{"formula": "3C-SiC", "sg": "F-43m", "case": "B on Si's site next to B on Si's site, 3C polytype, charge -1, spin 1/2, about Cs symmetry, nucleus: B with 3 C at 1.65 to 1.66 Å, part of the defect, 2.48 Å from the atom with the most spin", "xc": "DD-PBE0 on HSE06 geometries", "isotropic ¹¹B hyperfine coupling a [MHz]": -2.07, "axial ¹¹B hyperfine coupling b (A∥ = a + 2b) [MHz]": 3.66, "quadrupole coupling eQVzz/h of ¹¹B [MHz]": 3.71, "net spin on the atom (in its Voronoi cell) [electrons]": 0.054}
{"formula": "BN", "sg": "F4̄3m", "case": "C_B-O_N pair, charge +1, spin 1/2, about C3v symmetry, nucleus: B with 4 N at 1.55 to 1.60 Å, 2.57 Å from the atom with the most spin, mean of 6 alike", "xc": "PBEsol on HSE06 geometries", "isotropic ¹¹B hyperfine coupling a [MHz]": 5.40, "axial ¹¹B hyperfine coupling b (A∥ = a + 2b) [MHz]": 1.32, "quadrupole coupling eQVzz/h of ¹¹B [MHz]": 0.57, "net spin on the atom (in its Voronoi cell) [electrons]": 0.009}